monoclinic intermetallic Fe7Co4Ni3 (Pm, no. 6), applied [001]–[010] shear of +2.25% / EAM (force field) / energy relative to the unstrained structure 1.715 meV/atom / shearing stress (τ) 2.156 GPa
trigonal MoSSe (P-3m1, no. 164), biaxial ε∥ = -4.5%, (0001) plane / rev-vdW-DF2 / energy relative to the unstrained structure 64.31 meV/atom / mean in-plane normal stress in the tension-positive convention -12.55 GPa
trigonal ordered AlP0.25As0.375Sb0.375 (P3m1, no. 156), -2.4% strain applied along the [0001] axis / PBE / energy relative to the unstrained structure 5.567 meV/atom / σ (uniaxial, tension positive) -2.904 GPa
BaSrSb4O12 (P2/m), -0.75% biaxial strain in the (001) plane / MACE-MPA-0 (machine-learned potential) / energy relative to the unstrained structure 1.521 meV/atom / mean in-plane normal stress in the tension-positive convention -2.055 GPa
cubic Ba2CuWO6 (barium copper tungsten oxide) (Fm-3m, no. 225), applied [110]–[001] shear of +3.6% / PET-OMat-S (machine-learned potential) / energy relative to the unstrained structure 4.301 meV/atom / shearing stress (τ) 2.758 GPa
trigonal ordered AlSe0.5S0.5 (P3m1, no. 156), biaxial ε∥ = +3%, (0001) plane / PET-OMAD-S+D3(BJ) (machine-learned potential) / energy relative to the unstrained structure 13.55 meV/atom / mean in-plane normal stress in the tension-positive convention 3.167 GPa
tetragonal SrCu2O2 (strontium copper oxide) (I4_1/amd, no. 141), biaxial ε∥ = +1%, (001) plane / rigid-ion Morse (force field) (remark: doubtful: it relaxed to a cell whose proportions differ from the given one's by over 8%) / energy relative to the unstrained structure 0.785 meV/atom / mean in-plane normal stress in the tension-positive convention 0.896 GPa
PtO2 (platinum oxide), free-standing 2D crystal, both in-plane lattice constants changed by +1.6% / LDA / energy relative to the unstrained structure 7.884 meV/atom / average in-plane stress σ2D (+ tensile, − compressive) 2.974 N/m
orthorhombic intermetallic Ni3Cu3Sn2 (Pmm2, no. 25), +1% biaxial strain in (001), no Poisson relaxation / MACE-MPA-0 (machine-learned potential) / energy relative to the unstrained structure 2.449 meV/atom / mean in-plane normal stress in the tension-positive convention 2.804 GPa
In2GaAlO6 (R3), -2.25% uniaxial strain along [1-100], other dimensions held / MACE-MPA-0 (machine-learned potential) / energy relative to the unstrained structure 5.783 meV/atom / σ (uniaxial, tension positive) -7.644 GPa
Tl3VSe4 (I-43m), -4.5% biaxial strain in the (001) plane / PBEsol / energy relative to the unstrained structure 23.85 meV/atom / mean in-plane normal stress in the tension-positive convention -3.088 GPa
rutile GeO2 (P42/mnm), -1% biaxial strain in the (100) plane / MACE-MPA-0 (machine-learned potential) / energy relative to the unstrained structure 2.252 meV/atom / mean in-plane normal stress in the tension-positive convention -3.691 GPa
Sn3Si (P-4m2), -1.5% biaxial strain in the (100) plane / PET-OMAD-S (machine-learned potential) / energy relative to the unstrained structure 3.627 meV/atom / mean in-plane normal stress in the tension-positive convention -1.260 GPa
rhombohedral Ca2NCl (R-3m, no. 166), uniaxially strained by -3% along [0001], zero transverse strain / PBE+D3(BJ) / energy relative to the unstrained structure 6.394 meV/atom / σ (uniaxial, tension positive) -3.740 GPa
orthorhombic intermetallic FePtPdNi (Pmmm, no. 47), biaxial ε∥ = -3.6%, (010) plane / SevenNet-0 (machine-learned potential) / energy relative to the unstrained structure 16.05 meV/atom / mean in-plane normal stress in the tension-positive convention -5.705 GPa
tetradymite-type Sb2SeTe2 (R-3m), +1.5% biaxial strain in the (0001) plane, other dimensions held / PBE+D3(BJ) / energy relative to the unstrained structure 4.224 meV/atom / mean in-plane normal stress in the tension-positive convention 1.506 GPa